First-principles data

PBEsol+U predicts that trigonal Ce1 O3 Sr1 [P3m1] (-2% biaxial strain in the (0001) plane) has an energy relative to the unstrained cell of 9.855 meV/atom and a mean in-plane stress, positive in tension of -5.379 GPa.
DFT-LDA gives tetragonal Cd2 S1 Te1 [P-4m2] (+1.5% biaxial strain in the (110) plane, other dimensions held) an energy relative to the unstrained cell of 4.836 meV/atom and a mean in-plane stress, positive in tension of 1.804 GPa.
MACE-MPA-0 (machine-learned potential) predicts that trigonal Co1 Cu1 In3 [P3m1] (+1% biaxial strain in the (11-20) plane) has an energy relative to the unstrained cell of 1.666 meV/atom and a mean in-plane stress, positive in tension of 1.395 GPa.
SevenNet-0 (machine-learned potential) gives orthorhombic B1 Co1 Ni1 [Fmmm] (-2.4% biaxial strain in the (100) plane) an energy relative to the unstrained cell of 11.48 meV/atom and a mean in-plane stress, positive in tension of -9.103 GPa.